Calculated properties

Task: estimate the r2SCAN+rVV10//rev-vdW-DF2 result for the breakup of surface-bound Rh(CH2CHCH2)3 into adsorbed Rh(CH2CHCH2)2 and CH2CHCH2 fragments on the (111) face of rhodium already carrying 3.8 NH per square nanometer (lateral cell area: 1.57 nm²) (remark: the same calculation in rev-vdW-DF2 missed its lab check on clean surfaces' barriers; only an estimate, as no saddle converged; the slab's lower magnetic state isn't used).
Answer: activation barrier from the adsorbed reactant 0.65 eV

Q: What does r2SCAN on HSE06 geometries give for substitutional vanadium on the Hf site in tetragonal HfSiO4 in I4_1/amd (charge 0, spin 1/2, about D2d symmetry, nucleus: O with 1 Si at 1.62 Å and 2 Hf at 2.12 to 2.26 Å, 4.04 Å from the atom with the most spin, mean of 8 alike)?
A: The net spin on the atom (in its Voronoi cell) is 0.001 electrons.

Task: estimate the DD-PBE0 on HSE06 geometries result for substitutional Ag on the Sn site in rutile SnO2 in P4_2/mnm (charge 0, spin 1/2, about C2h symmetry, nucleus: Sn with 6 O at 2.02 to 2.07 Å, 3.21 Å from the atom with the most spin, mean of 2 alike).
Answer: net spin on the atom (in its Voronoi cell) -0.001 electrons

Task: estimate the HSE06 result for substitutional Nb on the Zr site next to substitutional La on the Zr site in monoclinic ZrO2 in P2_1/c (charge +1, spin 1/2, about C1 symmetry, nucleus: Zr with 7 O at 2.03 to 2.26 Å, 2.26 Å from the atom with the most spin) (remark: a lower, rearranged state exists; the isotropic part lacks core polarization).
Answer: axial ⁹¹Zr hyperfine coupling b (A∥ = a + 2b) 0.21 MHz

Q: What does rev-vdW-DF2 give for an ordered monolayer of the thiol C6H6S (R-SH → RS* + ½ H2, R = phenyl) on clean Cu(110) single-crystal surface (3.19 × 10¹⁴ molecules/cm², 2 per cell) (remark: this kind of calculation missed its lab check; without the metal adatoms that real thiolates bind; such tilts were far too large; a ring has leant over, and binds through its carbons)?
A: The mean tilt of the tails from the surface normal is 64.5 degrees.

Q: What does ωB97X-D3(BJ) give for the pre-reaction complex of the gas-phase protolysis InClI2 + HI → InI3 + HCl (S = 0)?
A: The entropy at 298 K and 1 bar relative to the separated reactants is -117.5 J/(mol K) and the total Hirshfeld charge on the first reactant's atoms is -0.26 e.

Task: estimate the r2SCAN+rVV10 with PBEsol's Born charges and ε∞ result for a periodically repeated stack of (001)-oriented TiO2 and SiO2 layers on a common anatase lattice (5:1 layering, zero stress, I-4m2, ideal-anatase axes labelled a ≤ b, monodomain at 0 K, strain held fixed) (remark: this method missed its lab check; functionals give different space groups).
Answer: mean static permittivity 31.4, static permittivity normal to the layers 18.7, static permittivity along a 37.8, static permittivity along b 37.8 and static permittivity along c 18.7

Task: estimate the finite-field PBEsol result for those unreacted O-H bonds that were held in place (4 per cell) around the step O-H* + SiMe3(OMe) → O-SiMe2(OMe)* + CH4 on Q³ α-cristobalite SiO2(101) surface (4.9 SiOH nm⁻²) (A_cell = 1.6 nm²) (remark: not checked against measurements; the product may have lower forms; each bond is taken as a local mode).
Answer: summed infrared intensity of their stretches (after the step, field normal to the surface) 24 km/mol

Q: What does RPBE on r2SCAN geometries give for Cu diffusion by exchange with a vacancy in hexagonal TaN in P-62m (Ta-site species + V_Ta pair, chemical-potential range cut off by elemental precipitation or spontaneous vacancies, stability against other compounds not imposed) (remark: the same calculation in r2SCAN missed its lab check; may not be converged with the cell's size; diffusion in real samples may be far faster)?
A: The activation energy of diffusion with equilibrium vacancies (Ta-rich) is 5.73 eV and the activation energy of diffusion with equilibrium vacancies (N-rich) is 3.76 eV.

Task: estimate the r2SCAN+rVV10 result for Ba-doped, O-deficient tetragonal Hf0.5Zr0.5O2 (P42/nmc) with Ba on 6.25% of cation sites and compensating vacancies on 3.12% of O sites (epitaxially strained to the (111) plane of the polar phase at -2% biaxial strain, in its own lowest-energy orientation, single Hf15Zr15Ba2O62 SQS) (remark: this method missed its lab check; the tetragonal cell is distorted, and is tetragonal only on average).
Answer: energy relative to the polar Pca21 film -23.9 meV per formula unit

Task: estimate the HSE06 result for interstitial H near the interface of SiO2 on Ge(001) (5.6 Å into the amorphous SiO2 from interface 2, bonded to 1 O at charge +1, bonded to 1 Si at charge -1) (remark: one site in one model; one charge is only metastable; its depth differs with its charge; this method missed its lab check).
Answer: transition level above valence band of Ge (+1/0) 2.09 eV, transition level below conduction band of Ge (+1/0) -1.43 eV, transition level above valence band of amorphous SiO2 (+1/0) 5.70 eV, transition level below conduction band of amorphous SiO2 (+1/0) 1.78 eV, transition level above valence band of Ge (+1/-1) 1.04 eV and transition level below conduction band of Ge (+1/-1) -0.38 eV

Task: estimate the binary-encounter-Bethe (BEB) theory on G0W0 levels//ωB97X-D3(BJ) result for gaseous Rh(acac)2 (name: bis(acetylacetonato)rhodium) (remark: not checked against measurements).
Answer: electron-impact ionization rate coefficient (Maxwellian electrons, kT = 2 eV) 1.4e-15 m³/s, electron-impact ionization rate coefficient (Maxwellian electrons, kT = 3 eV) 9.7e-15 m³/s, electron-impact ionization rate coefficient (Maxwellian electrons, kT = 5 eV) 5.6e-14 m³/s and electron-impact ionization rate coefficient (Maxwellian electrons, kT = 10 eV) 2.7e-13 m³/s

Q: What does ωB97M-V/SMD//B3LYP-D4 give for Ga–O bond cleavage in GaF2(H2O)-OGa(OH)2(H2O) (a cluster model of Ga2O3) by H2O2 in aqueous solution with the reagent's O–O bond left intact (extra explicit waters: 3, etchant: 1 M, path: new group binds to the metal first) (remark: this method missed its lab check; includes the metal's uptake of water; the metal may hold too few waters; forms with a further bridge, which can be much lower, were left out)?
A: The electronic energy of the reactant complex relative to the separated reactants is -110.3 kJ/mol, the electronic energy of the first transition state relative to the separated reactants (Ga-O forms and H transfer) is -76.3 kJ/mol, the electronic energy of the intermediate relative to the separated reactants (with the bond whole and a new group other than water on the metal) is -103.1 kJ/mol, the electronic energy of the second transition state relative to the separated reactants (Ga-O breaks) is -70.5 kJ/mol and the electronic energy of the product complex relative to the separated reactants is -76.5 kJ/mol.

Task: estimate the optB88-vdW//rev-vdW-DF2 result for the reaction MoOCl4(g) + 3 SiH4(g) → MoSi2(s) + SiCl4(g) + 5 H2(g) + H2O(g) (remark: this method missed its lab check, putting depositions too far uphill).
Answer: electronic reaction energy -3.48 eV, reaction free energy with each gas at 1 bar (200 °C) -4.84 eV, reaction free energy with each gas at 1 bar (300 °C) -5.12 eV and reaction free energy with each gas at 1 bar (400 °C) -5.42 eV

Task: estimate the rev-vdW-DF2 result for CoCl2(ad) → CoCl(ad) + Cl(ad) on Al/Co-terminated CoAl(110) precovered with 6.6 × 10¹⁴ H atoms/cm² (lateral cell area: 0.91 nm²) (remark: the saddle is mainly another motion than the bond's breaking).
Answer: Co-Cl distance in the transition state (breaking bond) 2.31 Å, magnitude of the transition state's imaginary frequency (rigid slab) 24 cm-1, net Bader charge on the adsorbate in the transition state -0.79 e and zero-point correction to the forward barrier 0.00 eV

Q: What does r2SCAN give for a Si dangling bond (backed by one Ge, one O and one Si) near the interface of SiO2 on Si0.5Ge0.5(001) strained to Si (0.7 Å into the Si0.5Ge0.5 from interface 2, total charge 0, reaction: Si-H + HF → Si-F + H2) (remark: one path at one site in one model; not checked against measurements)?
A: The energy of the initial state relative to the neutral passivated site alone and HF in the gas is -0.01 eV, the energy of the transition state relative to the neutral passivated site alone and HF in the gas is 1.19 eV and the reaction energy from separated reactants to separated products is -1.12 eV.